{"formula": "HfTa5N6", "sg": "P-3m1", "case": "neutral N interstitial, 48-atom cell", "xc": "r2SCAN+D3(BJ)-ATM", "density of states N(E) averaged over approximately E_F ± 0.4 eV [states/eV per atom]": 0.282}
{"formula": "Ti6Al2N", "sg": "P-3m1, No. 164", "case": "Ge-for-Al substitution (GeAl), site fraction 1/6", "xc": "r2SCAN", "density of states N(E) averaged over approximately E_F ± 0.4 eV [states/eV per atom]": 0.893}
{"formula": "Rh3Co7", "sg": "P-6m2", "xc": "r2SCAN", "density of states N(E) averaged over approximately E_F ± 0.4 eV [states/eV per atom]": 0.794, "spin polarization near the Fermi level [%]": -57.08, "maximum site-projected spin moment [μ_B]": 2.087}
{"formula": "MnCo2Fe3", "sg": "P-3m1, No. 164", "xc": "r2SCAN-L", "density of states N(E) averaged over approximately E_F ± 0.4 eV [states/eV per atom]": 0.802, "spin polarization near the Fermi level [%]": 25.25, "maximum site-projected spin moment [μ_B]": 2.651}
{"formula": "Y3PtAl3Ge2", "sg": "P-62m, No. 189", "xc": "PBEsol", "density of states N(E) averaged over approximately E_F ± 0.4 eV [states/eV per atom]": 0.397}
{"formula": "Mg4Zn3", "sg": "R-3, No. 148", "xc": "r2SCAN", "density of states N(E) averaged over approximately E_F ± 0.4 eV [states/eV per atom]": 0.293}
{"formula": "SrFe2In3", "sg": "Cmcm, No. 63", "case": "Cd-for-In substitution (CdIn) (8-fold site), site fraction 1/12", "xc": "PBEsol", "remark": "not the ground state", "density of states N(E) averaged over approximately E_F ± 0.4 eV [states/eV per atom]": 0.922, "spin polarization near the Fermi level [%]": -47.04, "total spin moment per cell [μ_B]": 16.68, "maximum site-projected spin moment [μ_B]": 2.256}
{"formula": "Mo3RuCo2Si3", "sg": "P3m1, No. 156", "xc": "HSE06", "density of states N(E) averaged over approximately E_F ± 0.4 eV [states/eV per atom]": 0.372}